## Y5Fe2 (C2/c), (100) surface, 7.7 Å film
r2SCAN results
work function: 2.59 eV

## Sr₂PdAg(010) slab (P2₁/m), 9.2 Å film
HISS results
calculated band gap: 0.00 eV

## Pt₂AgTe₃(0001) slab (P3̄m1), 15.5 Å film
r²SCAN+SOC results
work function: 4.64 eV

## TiTaIr₂ (P4/mmm)
r²SCAN-L results
density of states within about 0.4 eV of the Fermi level: 0.586 states/eV per atom

## BaPd5Au7 (Imm2), Pt substituting for Pd (next to 7 Au and 3 Pd), 10% Pt
HSE06 results
density of states within about 0.4 eV of the Fermi level: 0.310 states/eV per atom

## Ti₅Pd (P4/mmm)
PBEsol results
remark: without LO-TO splitting
highest zone-center phonon frequency: 269 cm⁻¹

## HfTa₂C₂ (Immm), neutral native C interstitial (Cᵢ), 35-atom cell, from the pure elements
HSE06 results
remark: doubtful: it includes the strain energy of another functional's geometry
formation energy: -1.36 eV

## Sr₃CaFe₄O₁₂ (P4/mmm), neutral O-site vacancy (V_{O}) (site 2 of 3), 40-atom cell
HSE06 results
density of states within about 0.4 eV of the Fermi level: 0.059 states/eV per atom
spin polarisation near the Fermi level: 99.90 %
largest spin moment on one atom: 3.868 μB

## NaMn₃O₆(010) slab (C2/m), 16.9 Å film
r2SCAN results
largest spin moment on one atom: 3.356 μB

## LaPdSn (Pnma)
optB88-vdW results
calculated band gap: 0.00 eV

## double perovskite barium holmium niobate(110) slab, 8.9 Å film
PBEsol results
largest spin moment on one atom: 3.919 μB

## Cu₂InSn(001) slab (Pmmn), 14.3 Å film
r2SCAN results
calculated band gap: 0.00 eV